Simulation summary

When a 2D form of ScGe2SbS5 is calculated with SCAN (remark: doubtful), the electron affinity χ is 5.65 eV.

We ran DFT-PBE on a 2D form of BAs and found that its electron affinity χ is 4.10 eV.

When a 2D form of GeSb2Se2Te2 is calculated with DFT-PBEsol (remark: doubtful), the electron affinity χ is 5.25 eV.

When a 2D form of W2SeTe3 is calculated with DFT-PBE (remark: doubtful), the electron affinity χ is 3.74 eV.

When a 2D form of BiSbSeTe2 (-1.5% uniaxial strain along a shortest lattice vector) is calculated with DFT-r2SCAN, the electron affinity χ is 4.21 eV.

We ran DFT-PBEsol on a 2D form of YCl3 (on the lattice of InCl3) and found that its electron affinity χ is 3.69 eV.

We ran DFT-HSE06 on a 2D form of TlGaSSe (remark: doubtful) and found that its electron affinity χ is 4.59 eV.

When a 2D form of BiSb3Se6 (+1.5% biaxial strain in its plane) is calculated with HSE06@PBE, the electron affinity χ is 4.91 eV.

When a 2D form of BiSb5Te9 is calculated with DFT-PBE, the electron affinity χ is 4.40 eV.

When a 2D form of GaS (on the lattice of GaSe) is calculated with DFT-PBE, the electron affinity χ is 4.74 eV.

When a sheet of BiSbCl6 is calculated with DFT-PBE, the electron affinity χ is 4.25 eV.

We ran DFT (LDA) on a 2D form of ZrSe2 and found that its electron affinity χ is 5.42 eV.

We ran HSE06@PBE on a 2D form of In3GaSe3S (+1.2% biaxial strain in its plane) and found that its electron affinity χ is 4.01 eV.

When a sheet of BSb (+1% biaxial strain in its plane) is calculated with HSE06@PBE, the electron affinity χ is 4.04 eV.

We ran HSE06@PBE on a 2D form of Sn3GeTe4 (remark: doubtful) and found that its electron affinity χ is 3.61 eV.

We ran DFT-r2SCAN on a 2D form of SnS2 and found that its electron affinity χ is 5.15 eV.

When a sheet of MoSeTe is calculated with DFT-r2SCAN (remark: doubtful), the electron affinity χ is 4.10 eV.

We ran DFT-HSE06 on a 2D form of SnSe (on the lattice of GeSe) and found that its electron affinity χ is 2.94 eV.

We ran PBE+D3(BJ) on a 2D form of GaTe and found that its electron affinity χ is 3.80 eV.

We ran PBEsol+SOC on a 2D form of InGaS2 (+1.5% biaxial strain in its plane) (remark: doubtful) and found that its electron affinity χ is 4.70 eV.

When a 2D form of HfTe2I2 is calculated with DFT-r2SCAN, the electron affinity χ is 4.11 eV.

We ran DFT-PBE on a sheet of Ga6Te3Se2S (+2% biaxial strain in its plane) (remark: doubtful) and found that its electron affinity χ is 4.30 eV.

When a sheet of CdI2 is calculated with DFT-HSE06, the electron affinity χ is 3.64 eV.

We ran DFT-PBEsol on a 2D form of Ge2SSe and found that its electron affinity χ is 3.39 eV.